Computed values

Calculations on the gas-phase ligand exchange Rh(C2H4)2(acac) + Si2H6 → RhH(C2H4)2 + CH3C(O)CHC(CH3)OSiH2SiH3 (acac: acetylacetonate) with r2SCAN-D4//ωB97X-D3(BJ) (remark: not checked against measurements) yield a ΔH_rxn at 298 K of 111.1 kJ/mol. Calculations on the protonolysis reaction MoOF4(g) + H2O2(g) → MoO(OOH)F3(g) + HF(g) with PBE0-D3(BJ)//ωB97X-D3(BJ) (remark: the same calculation in ωB97M-V missed its lab check on transition metals' reaction enthalpies) yield a ΔH_rxn at 298 K of 6.2 kJ/mol. Calculations on the bimolecular gas-phase exchange Ga(CH3)3 + SiF4 → Ga(CH3)2F + SiF3CH3 with PBE0-D3(BJ)//ωB97X-D3(BJ) (remark: not checked against measurements) yield a ΔH_rxn at 298 K of -4.8 kJ/mol. Calculations on the vapor-phase oxidative addition (OA) step Pt(CH2CHCH2)2 + CH3OH → PtH(CH2CHCH2)2(CH3O) with PW6B95-D3(BJ)//ωB97X-D3(BJ) (remark: the same calculation in ωB97M-V missed its lab check on transition metals' reaction enthalpies; a species has a lower, rearranged form) yield a ΔH_rxn at 298 K of 121.4 kJ/mol.